DFT results

Calculations on Ge3Si13 (#1) with the study of doping limits (r²SCAN, against HSE06's band edges) yield an n-type pinning energy below the CBM of -1.07 eV, a p-type doping limit above the VBM of -1.45 eV and a lesser of the p-type doping limit above EV and the n-type doping limit below EC of -1.45 eV. Calculations on MgZnSnO4 (#91) with DFT-r2SCAN yield an area-averaged γ of the equilibrium crystal shape (ECS) of 1.48 J m⁻², a Wulff area ratio A_{hkl}/A_total for the dominant form of 47 %, a flatness of the Wulff polyhedron of 1.02, an elongation of the equilibrium crystal shape of 1 and an E_f of a 5 nm nanoparticle of -1.999 eV atom⁻¹. Calculations on NaAg7Ga8O16 (#12) with r²SCANh yield a volume of 11.9 Å³/atom. Calculations on Na2PdF5 (#12) with DFT-HSE06 yield a calculated E_gap of 2.97 eV. With DFT-r2SCAN, we obtain for Ca2Pd6Sb (#166) a density of 8.12 g/cm3, a decomposition energy (negative if stable) of 59 meV atom⁻¹, a cohesive energy Ec of 4.08 eV atom⁻¹ and a DOS(EF) of 0.48 per eV per atom. Calculations on a Th2Al3Si4(010) slab (#64) with RPBE (remark: on (010), next to Al and Th) yield an Ea(N2(g) dissociative adsorption, RPBE) of 1.16 eV. Calculations on Y3Zr(PO4)4 (#1) with DFT-r2SCAN yield a volume of 11.2 Å³/atom. Calculations on Zr4GaN2 (P63/mmc) with DFT-r2SCAN yield a magnetization M of 0.00 μ_B/atom. Calculations on ZnInGaO4 (#63) with DFT-HSE06 yield a calculated E_gap of 2.74 eV. In experiments on ZnInGaO4 (phase not stated), the band gap is 3.4 eV. Calculations on a ZrAsSe(011) slab (#71) with r²SCAN+rVV10 yield a surface energy σ of 0.71 J m⁻². With r²SCAN+U, we obtain for MnBO3 (#15) a magnetization M of 0.80 μ_B/atom. With DFT-r2SCAN, we obtain for FeCo4Ni4 (I4/mmm) a volume of 10.8 Å³/atom. With r²SCAN+rVV10, we obtain for wurtzite-derived MgGeN2 a volume of 11.7 Å³/atom. Calculations on tetragonal KN3 (#140) with r²SCAN+rVV10, without spin-orbit coupling, averaged at 300 K, over all directions yield an average effective mass of holes of 1.82 mₑ. With DFT-r2SCAN, we obtain for Ba2B2O5 (#14) a calculated E_gap of 4.62 eV. With the study of a defect (r²SCAN+rVV10, against HSE06's band edges), we obtain for a Fe-for-Cu substitution in Cu2InAlTe4 (#82) a mid-gap defect formation energy in the most favourable chemical-potential limit of 0.73 eV.